Simulation summary

| formula | system | functional | ²⁷Al quadrupolar coupling constant [MHz] | Voronoi spin population of the atom [electrons] |
|---|---|---|---|---|
| w-AlN | Fe substitutional on Al (FeAl), charge -1, spin 2, about Cs symmetry, nucleus: Al with 4 N at 1.86 to 1.90 Å, 3.05 Å from the atom with the most spin | r2SCAN on HSE06 geometries | -2.12 | 0.007 |